InSn (space group P4/mmm), +2% uniaxial deformation along [100] by HSE06 (remark: doubtful: the k-mesh, or the interpolation on it, may be too coarse; without LO-TO splitting) => highest Γ-point phonon frequency 78 1/cm